When tetragonal Mg2Zn3S5 in I-4m2 is calculated with DFT-HSE06, the a-axis lattice constant is 3.899 Å, the lattice constant c is 27.67 Å, the crystal density is 3.198 g cm⁻³, the mean NN distance is 2.376 Å and the shortest interatomic distance d_min is 2.360 Å.
We ran DFT-r2SCAN on rhombohedral Zr3Si3N8 in R3 and found that its a-axis lattice constant is 9.242 Å and its lattice constant c is 6.717 Å.
We ran DFT-r2SCAN on Te substituting for As in CaCuAs in P63/mmc (1 in 8) and found that its a-axis lattice constant is 4.169 Å, its lattice constant c is 8.119 Å, its ⟨dNN⟩ (dopant site, 3-fold coordination) is 2.556 Å and its volume change per atom is 2.725 %.
When O substituting for N (next to 1 Ge and 3 Si) in ZrGe2Si3N8 in Imm2 (1 in 16) is calculated with DFT-r2SCAN, the a-axis lattice constant is 5.795 Å, the lattice parameter b is 5.890 Å, the lattice constant c is 8.182 Å, the ⟨dNN⟩ (dopant site, 4-fold coordination) is 2.229 Å and the volume change per atom is 2.047 %.
We ran DFT-r2SCAN on a Sn substitutional on Ga (site 2 of 6) in trigonal Ga3P2As in P3m1 (1 in 24) and found that its a-axis lattice constant is 3.917 Å, its lattice constant c is 19.28 Å, its ⟨dNN⟩ (dopant site, 4-fold coordination) is 2.562 Å and its volume change per atom is 1.346 %.
When wolframite-type iron(II) molybdate in P2/c is calculated with DFT-r2SCAN, the a-axis lattice constant is 4.628 Å, the lattice parameter b is 5.643 Å, the lattice constant c is 4.913 Å, the crystal density is 5.586 g cm⁻³, the mean NN distance is 1.879 Å and the β (conventional cell) is 90.22 degrees. In experiments on FeMoO4 (β (MnMoO4 type, monoclinic), C2/m), the density is 4.368 g/cm³ (X-ray density).
We ran DFT-HSE06 on monoclinic Sr2CdTeO6 in C2/m and found that its a-axis lattice constant is 9.956 Å, its lattice parameter b is 5.756 Å, its lattice constant c is 5.840 Å, its crystal density is 6.174 g cm⁻³, its mean NN distance is 2.068 Å and its β (conventional cell) is 124.7 degrees.
When a (11-20)-oriented film of VTlF2 (about 10 Å thick (on the ordered crystal's own axes)) is calculated with DFT-PBEsol, the a-axis lattice constant is 5.654 Å, the lattice parameter b is 8.519 Å, the mean NN distance is 2.313 Å and the separation of the outermost nuclei along the surface normal is 7.980 Å.
When Sn substituting for In in Zr2Pd2Ag2InAl in P-4m2 (1 in 4) is calculated with DFT-r2SCAN, the a-axis lattice constant is 4.616 Å, the lattice constant c is 6.706 Å, the ⟨dNN⟩ (dopant site, 14-fold coordination) is 3.079 Å and the volume change per atom is 0.087 %.
We ran DFT-r2SCAN on CaGa4O7 in C2/c and found that its a-axis lattice constant is 13.11 Å, its lattice parameter b is 9.120 Å and its lattice constant c is 5.617 Å.
When a Sr substitutional on Ca in cubic CaPtGe in P2_13 (1 in 8) is calculated with DFT-PBEsol, the a-axis lattice constant is 6.455 Å, the ⟨dNN⟩ (dopant site, 20-fold coordination) is 3.632 Å and the volume change per atom is 1.073 %.
We ran DFT-r2SCAN on a Ni substitutional on Si (10-fold site) in orthorhombic RuIr3Si2 in Pmc2_1 (25% Ni) and found that its a-axis lattice constant is 4.007 Å, its lattice parameter b is 7.582 Å, its lattice constant c is 5.218 Å, its ⟨dNN⟩ (dopant site, 10-fold coordination) is 2.602 Å and its volume change per atom is -0.843 %.
When monoclinic Sn5Ge9Si2 in Cm is calculated with DFT-r2SCAN, the a-axis lattice constant is 7.259 Å, the lattice parameter b is 4.191 Å and the lattice constant c is 27.68 Å.
When orthorhombic Co6Hf2ZrSi6 in Fmmm is calculated with DFT-r2SCAN, the a-axis lattice constant is 5.242 Å, the lattice parameter b is 9.563 Å and the lattice constant c is 15.73 Å.
We ran DFT-r2SCAN on a Hf substitutional on Zr (8-fold site) in hexagonal Zr5Pb3Te in P6_3/mcm (1 in 20) and found that its a-axis lattice constant is 8.842 Å, its lattice constant c is 6.183 Å, its ⟨dNN⟩ (dopant site, 8-fold coordination) is 3.123 Å and its volume change per atom is -0.154 %.
When trigonal Mg2Zn2S3Te in P3m1 is calculated with DFT-r2SCAN, the a-axis lattice constant is 4.026 Å and the lattice constant c is 13.31 Å.